First-principles data

Task: estimate the rev-vdW-DF2 result for MoCp(CO)2(NO) adsorbed on Mo(321) precovered with 6.6 CO per nm² (1.67 nm² of surface per periodic cell).
Answer: longest C-O bond length within the adsorbate 1.40 Å, Mo-N bond length within the adsorbate 2.07 Å and N-O bond length within the adsorbate 1.40 Å